* PbGeO4 (No. 65): SevenNet-0+D3(BJ) (machine-learned potential) (remark: doubtful: the cell is unstable against strain in DFT) incompressibility 164 GPa
* double perovskite Ca2TiSiO6, ε_biax = +3% in the (001) plane: rigid-ion Morse (force field) E_strained − E_unstrained 13.39 meV atom⁻¹, mean in-plane normal stress in the tension-positive convention 6.530 GPa
* NiHg (Pm-3m): DFT (PBEsol) volumetric mass density 14.50 g cm⁻³, mean NN distance 2.682 Å, unit-cell parameter a 3.096 Å, average nearest-neighbor distance at the 8-coordinate Hg site 2.682 Å; vs experiment: NiHg (AuCu (L1_0) type, P4/mmm): density 15.4 g/cm³ (X-ray density, X-ray diffraction)
* zirconium manganese telluride Zr6MnTe2 (No. 189): DFT (PBE) electronic DOS in a window of about ±0.2 eV centered on the Fermi energy 0.830 states/eV per atom, spin polarisation near the Fermi level -15.63 %, maximum local spin moment 1.417 μB
* vacancy-ordered double perovskite K2TiCl6 (No. 225), +1.6% uniaxial deformation along [110], cell otherwise fixed: r2SCAN meta-GGA calculated energy band gap 2.4 eV
* bismuth gallium oxide BiGaO3 (No. 140): DFT (PBE) atomic volume 12 A^3/atom
* intermetallic SnBi (No. 119), ε_biax = +3.6% in the (100) plane: PET-OMat-S (machine-learned potential) wavenumber of the lowest-lying optical phonon at the Brillouin zone centre (negative if imaginary) 45.26 1/cm
* silver chloride AgCl (No. 186): PBE+U calculated energy band gap 1.2 eV; vs experiment: AgCl (phase not stated): band gap 3.2 eV (50 K)